Simulation summary

Rb$_5$CsOTe$_2$ (space group Cm, No. 8)
functional: hybrid DFT (HSE06)
remark: doubtful: it includes the strain energy of another functional's geometry
enthalpy of mixing ΔH$_{mix}$ from the P$\bar{3}$m1 end members Cs$_6$OTe$_2$ and Rb$_6$OTe$_2$: 3.608 meV per atom